DFT (PBEsol) run on Ga5La3O14Sn in #150, -2% biaxial strain in the (0001) plane finished: strain energy per atom = 7.448 meV atom⁻¹, average of the two in-plane principal stresses (tension taken as positive) = -4.406 GPa